{"compound": "PtSn2SSe5", "space_group": "P3m1", "system": "point defect Se_Sn× (site 1 of 2), 36-atom cell, from the pure elements", "method": "rev-vdW-DF2", "defect formation enthalpy ΔH_f [eV]": 1.4}
{"compound": "ZrK2O3", "space_group": "Pnma", "system": "point defect He_i×, 24-atom cell, from the pure elements", "method": "DFT (PBEsol)", "defect formation enthalpy ΔH_f [eV]": 0.6}
{"compound": "NiMnF4", "space_group": "Cmmm", "system": "point defect F_i×, 24-atom cell, from the pure elements", "method": "DFT (PBEsol)", "defect formation enthalpy ΔH_f [eV]": -1.0}
{"compound": "Si-I", "system": "point defect Li_i×, 54-atom cell, from the pure elements", "method": "MACE-MPA-0 (machine-learned potential)", "defect formation enthalpy ΔH_f [eV]": 0.3}
{"compound": "Hf5Si3", "space_group": "P63/mcm", "system": "neutral H interstitial, 32-atom cell, Si-rich", "method": "PW91", "remark": "doubtful: it includes the strain energy of another functional's geometry", "defect formation enthalpy ΔH_f [eV]": -0.4}
{"compound": "Zn2Mg5O7", "space_group": "C2/m", "system": "point defect Va_O× (next to 3 Mg and 3 Zn), 56-atom cell, from the pure elements", "method": "DFT (PBEsol)", "defect formation enthalpy ΔH_f [eV]": 5.2}
{"compound": "TaNbS2F4", "space_group": "P4/mmm", "system": "neutral Nb vacancy, 32-atom cell, from the pure elements", "method": "DFT (LDA)", "remark": "doubtful: it includes the strain energy of another functional's geometry", "defect formation enthalpy ΔH_f [eV]": 2.4}
{"compound": "Y2Sc4O9", "space_group": "R3", "system": "point defect Va_Y× (7-fold site), 60-atom cell, from the pure elements", "method": "MACE-MPA-0 (machine-learned potential)", "defect formation enthalpy ΔH_f [eV]": 9.1}
{"compound": "GaMo2C MAX phase", "space_group": "P6_3/mmc", "system": "point defect Va_Mo×, 32-atom cell, from the pure elements", "method": "SevenNet-l3i5 (machine-learned potential)", "defect formation enthalpy ΔH_f [eV]": 1.2}
{"compound": "Al2GaAs3", "space_group": "P3m1", "system": "point defect Va_As× (next to 3 Al and 1 Ga), under +1% of biaxial strain in the (0001) plane ({111} on the underlying cubic axes), 54-atom cell, from the pure elements", "method": "DFT (r2SCAN)", "remark": "doubtful: it includes the strain energy of another functional's geometry", "defect formation enthalpy ΔH_f [eV]": 4.5}
{"compound": "fluorite CaF2", "system": "point defect Va_F×, 24-atom cell, Ca-rich", "method": "DFT (r2SCAN)", "defect formation enthalpy ΔH_f [eV]": 0.7}
{"compound": "Nb2YLaO8", "space_group": "C2", "system": "point defect Va_Nb× (site 2 of 2), 24-atom cell, from the pure elements", "method": "DFT (PBEsol)", "defect formation enthalpy ΔH_f [eV]": 12.7}